Computed values

Crystal	Case	Method	Remark	Result
bare Cu(111)	reaction C2F3O2* + H2 → CF3COOH + H* at a full inhibitor layer of CF3COOH (bound by CF3COOH → C2O2F3* + ½ H2; 6.1 per nm²), 1.48 nm² cell, gas at 10 Pa	transition-state theory on r2SCAN+rVV10	this method missed its lab check on layers' densities and losses	log10 of the net rate per site in s⁻¹ at 150 °C, ignoring competing reactions -5.9; log10 of the net rate per site in s⁻¹ at 250 °C, ignoring competing reactions -4.3; log10 of the net rate per site in s⁻¹ at 350 °C, ignoring competing reactions -3.2; log10 of the net rate per site in s⁻¹ at 450 °C, ignoring competing reactions -2.4
bare W(110) surface	reaction WOCl4 → WOCl3* + Cl* at a full inhibitor layer of butanethiol (bound by BuSH → C4H9S* + ½ H2; 6.1 per nm²), simulation cell cross-section 1.48 nm²	r2SCAN+rVV10	not checked against measurements; the inhibitors move aside, over an unknown barrier	reaction energy with the products still adsorbed, referenced to the separated reactants -0.52 eV
hydroxylated (-111) surface of monoclinic HfO2 with terminal and bridging OH coverages of 2.3 and 2.3 nm⁻², respectively	reaction O-[C3H9Si]* + Ru(EtCp)2 → O-Ru(EtCp)* + [C3H9Si]EtCp (Ru(EtCp)2 = bis(ethylcyclopentadienyl)ruthenium) at a full inhibitor layer of (dimethylamino)trimethylsilane (bound by SiMe3(NMe2) + H* → SiC3H9* + C2H7N; 3.1 per nm²), simulation cell cross-section 1.31 nm²	HSE06-D3(BJ)//r2SCAN+rVV10	not checked against measurements; crowded by its periodic images; from a constrained structure, not a true saddle	activation barrier from the adsorbed state 6.24 eV
bare Pt(111) surface	reaction Ru(tmm)(CO)3 → Ru(tmm)(CO)2* + CO* (Ru(tmm)(CO)3 = tricarbonyl(trimethylenemethane)ruthenium) at a full inhibitor layer of pyridine (bound by pyridine → C5H4N* + ½ H2; 4.2 per nm²), less one molecule per cell,, simulation cell cross-section 1.67 nm²	rev-vdW-DF2//r2SCAN+rVV10	not checked against measurements; the inhibitors move aside, over an unknown barrier	reaction energy with the products still adsorbed, referenced to the separated reactants -0.70 eV